Cs6PdAu4H18 in P4/nmm by r²SCAN+rVV10 => volumetric mass density 5.35 g/cm^3, energy above the convex hull of competing phases 0 meV per atom, E_coh per atom 2.56 eV per atom
Rb8Ag2PbBi5 in P1 by r²SCAN+rVV10 => magnetic moment per atom 0.05 μ_B/atom
Ca2AgPCl2 in P6_3/mmc, no. 194 by r²SCAN+rVV10 with independent particles and HSE06's gap, where absorption reaches 1 per μm => optical absorption edge taken at α = 1 μm⁻¹ 1.70 eV
CaZn7O8 in P3m1 by r²SCAN, quasi-harmonic to first order => direction-averaged linear expansion coefficient αL(300 K) computed with the r2SCAN functional 4.3 ppm/K, mean αL (r²SCAN, 300–1000 K) 5.8 ppm/K, thermodynamic Gruneisen parameter γth at T = 300 K from the r2SCAN meta-GGA 0.63, αV BT (300 K, r²SCAN) 1.70 MPa/K, axial thermal expansivity along a at T = 300 K from r²SCAN 4.6 ppm/K, axial thermal expansivity along b at T = 300 K from r²SCAN 4.6 ppm/K
RhPb2 in I4/mcm by r²SCAN => magnetic moment per atom 0.00 μ_B/atom
NbRhZn2 in Fm-3m, no. 225 by r²SCAN => volumetric mass density 9.40 g/cm^3, E_coh per atom 3.87 eV per atom, D(EF) 1.013 per eV per atom
La3(B3O6)(BH4)2(BO3)(OH) in Pm, no. 6 by HSE06 => formation enthalpy -1.80 eV per atom
ordered Mg0.25Cd0.75Se in P-43m, no. 215 by r²SCAN+rVV10 with independent particles and r²SCAN+rVV10's gap => high-frequency dielectric constant ε∞ in the independent-particle approximation 6.02, polarization-dependent absorption edge shift 0.00 eV